Computed values

GGA-PBEsol predicts that the band of the O-C stretch of CH3 bonded to O (mixed with the Hf-O stretch of O bonded to C and Hf; the higher in wavenumber of 2 such; one mode per cell) at the reacting site after the step O-Hf(OMe)3* + H2S → O-Hf(OMe)2(SH)* + MeOH (earlier: Hf(OMe)4 monomer binds at O-H and loses OMe as MeOH) on α-cristobalite SiO₂(101) with a single-silanol density of 4.9 nm⁻² (cell area 1.6 nm²) (remark: such values missed their lab check in r2SCAN+rVV10; the product may have lower forms) has a band position (harmonic approximation) of 1216 1/cm.